BaCaGeO4 [Pnma] by r²SCAN → heat of formation -2.75 eV/atom
Cs1 La3 Sn1 Te3(001) surface [#11] by r2SCAN+rVV10 (remark: may be polar) → specific surface energy 0.73 J/m^2
Cl12 Cr2 Na1 Tl3 V2 [#1] by r²SCAN → heat of formation -1.50 eV/atom
Ge1 Hf1 K2 O5 [#63] by DD-RSH-CAM with spin-orbit coupling → calculated energy band gap 7.39 eV
In1 Li3 Se4 Si1 Te1 [#4] by r²SCAN → net magnetization 0.00 μB per atom
Cl2 Ge1 Mg1 Se1 [#156] by r²SCAN → net magnetization 0.00 μB per atom
Ba18 Bi1 Mo6 O54 Y11 [#2] by r²SCAN → net magnetization 0.00 μB per atom
Hf2 In1 S6 Sb1 [#162] by r²SCAN → volumetric mass density 4.72 g cm⁻³, cohesive energy of the solid 4.73 eV/atom
Bi1 Pd1 Rh1 Zn1 [#63] by PBEsol → shear modulus of elasticity 45 GPa, Young's modulus E 122 GPa
Mg2 N3 Ta1 [#12], anion: N by r²SCAN → energy change on hydrolysis to give NH₃ -1.66 eV per H₂O
K2 Li4 O3 [#139] by optB86b-vdW → volumetric mass density 2.48 g cm⁻³, formation energy ΔE_cp relative to the most competing phases 24 meV per atom
Au12 Ba2 Ge7(0001) surface [#147] by r²SCAN (remark: perhaps lowered by a distortion) → specific surface energy 0.63 J/m^2
Ba4 Ir2 O9 [#164] by r²SCAN → volumetric mass density 7.50 g cm⁻³, formation energy ΔE_cp relative to the most competing phases 25 meV per atom, cohesive energy of the solid 5.27 eV/atom, DOS at E_F 0.17 per eV per atom
F12 In3 Li1 Tl2 [#14] by r2SCAN+rVV10 → volumetric mass density 6.02 g cm⁻³, formation energy ΔE_cp relative to the most competing phases 21 meV per atom, cohesive energy of the solid 4.08 eV/atom
indium monosulfide (InS) [#58] by r²SCAN → hydrogenic donor binding energy 36.9 meV, hydrogenic donor radius 14.4 angstrom, static permittivity ε_s in the screened Coulomb potential of a point charge 13.4
Ag2 Al1 Zr2(211) surface [#127] by r²SCAN → workfunction 4.07 eV
Ge1 Sc2 Te1(001) surface [#129] by r²SCAN → workfunction 3.81 eV
Y4In2Se7 [P21/m] by r²SCAN → average volume per atom 28.9 Å³ per atom
Gd2 O2 Se3 V2(311̄) surface [#12] by r²SCAN → specific surface energy 0.76 J/m^2
Co2ZnGa4Ge [P2] by r2SCAN+rVV10 → volumetric mass density 7.42 g cm⁻³, formation energy ΔE_cp relative to the most competing phases 36 meV per atom, cohesive energy of the solid 3.62 eV/atom, DOS at E_F 0.17 per eV per atom
BaCu2SnS4 [P3121] by an optimally tuned hybrid (PBE-based, with a spin-orbit correction) → min. direct gap minus E_g (optimally tuned hybrid DFT) 0.01 eV
Dy6 O12 Os1 [#148] by r2SCAN+rVV10 → heat of formation -3.42 eV/atom
Cu1 Si1 Sr1 [#194] by r²SCAN → volumetric mass density 4.39 g cm⁻³, cohesive energy of the solid 3.84 eV/atom, DOS at E_F 0.607 per eV per atom
AlGe14Si [F-43m] by r²SCAN → net magnetization 0.00 μB per atom